{"formula": "an extra Ag atom in amorphous GeSe2", "case": "Fermi level at mid-gap", "xc": "DD-PBE0 on r2SCAN geometries", "remark": "not checked against measurements; a learned potential made the glass; no lower charge was tried; the guest binds to a flaw of the glass in some cells", "most stable charge state [e]": -1}
{"formula": "an extra Mn atom in amorphous HfSiO4", "case": "Fermi level at mid-gap", "xc": "PBEsol on r2SCAN geometries", "remark": "not checked against measurements; a learned potential made the glass", "most stable charge state [e]": 2}
{"formula": "Si", "sg": "Fd-3m", "case": "interstitial Na at the perfect 60° dislocation, Burgers vector 1/2⟨110⟩, line along ⟨110⟩, glide plane (111), core structure: glide set, with a 5/7 ring and its core atoms paired along the line, one defect per 15.4 Å of line", "xc": "HSE06 on r2SCAN geometries", "remark": "not checked against measurements", "most stable charge state at the dislocation core with the Fermi level at mid-gap [e]": 1, "ground-state charge of the defect in bulk material away from the dislocation, EF at the middle of the band gap [e]": 1}
{"formula": "gallium antimonide", "sg": "F-43m", "case": "Zn on Ga's site at the Ga core of the 30° Shockley partial, Burgers vector 1/6⟨112⟩, line along ⟨110⟩, glide plane (111), core structure: glide set, with its core atoms paired along the line, one defect per 17.3 Å of line", "xc": "HSE06 on r2SCAN geometries", "remark": "not checked against measurements; an electronic state is unsure", "most stable charge state at the dislocation core with the Fermi level at mid-gap [e]": -1, "ground-state charge of the defect in bulk material away from the dislocation, EF at the middle of the band gap [e]": -1}
{"formula": "silicon carbide", "sg": "P6₃mc", "case": "interstitial He at the Si core of the basal 90° Shockley partial, 4H polytype, Burgers vector 1/3⟨1-100⟩, line along ⟨11-20⟩, glide plane (0001), core structure: glide set, with the single-period reconstruction, one defect per 12.3 Å of line", "xc": "HSE06 on r2SCAN geometries", "remark": "not checked against measurements", "most stable charge state at the dislocation core with the Fermi level at mid-gap [e]": 0.00, "ground-state charge of the defect in bulk material away from the dislocation, EF at the middle of the band gap [e]": 0.00}
{"formula": "extra Ta atom in fluorosilicate glass (SiOF) with 7% F", "case": "EF at midgap", "xc": "DD-PBE0 on r2SCAN geometries", "remark": "not checked against measurements; the glass is a bond-switching model; no lower charge was tried", "most stable charge state [e]": 1}
{"formula": "one excess Pb atom in hydrogenated a-SiN at 20 at.% H", "case": "EF at midgap", "xc": "HSE06 on r2SCAN geometries", "remark": "not checked against measurements; the glass is a bond-switching model; no lower charge was tried; the guest binds to a flaw of the glass in some cells", "most stable charge state [e]": 0.00}
{"formula": "gallium nitride", "sg": "P6₃mc", "case": "B on Ga's site at the threading screw (c-type) dislocation, b = [0001], line direction [0001], lowest-energy core found, one defect every 10.4 Å along the line", "xc": "HSE06 on r2SCAN geometries", "remark": "not checked against measurements", "most stable charge state at the dislocation core with the Fermi level at mid-gap [e]": 2, "ground-state charge of the defect in bulk material away from the dislocation, EF at the middle of the band gap [e]": 0.00, "(+2/0) transition level above the bulk valence band maximum for the defect at the dislocation core [eV]": 1.84, "(0/-2) transition level above the bulk valence band maximum for the defect at the dislocation core [eV]": 2.78}
{"formula": "La_i in amorphous SrTiO₃", "case": "EF at midgap", "xc": "r2SCAN+rVV10 on r2SCAN geometries", "remark": "not checked against measurements; a learned potential made the glass", "most stable charge state [e]": 3}
{"formula": "an extra Ga atom in amorphous La2O3", "case": "Fermi level at mid-gap", "xc": "DD-PBE0 on r2SCAN geometries", "remark": "not checked against measurements; a learned potential made the glass; this method may prefer other sites", "most stable charge state [e]": 3}
{"formula": "In_i in amorphous HfO₂", "case": "EF at midgap", "xc": "HSE06 on r2SCAN geometries", "remark": "not checked against measurements; a learned potential made the glass", "most stable charge state [e]": 3}
{"formula": "an extra Ag atom in amorphous Zr2Al2O7", "case": "Fermi level at mid-gap", "xc": "r2SCAN", "remark": "not checked against measurements; a learned potential made the glass", "most stable charge state [e]": 1}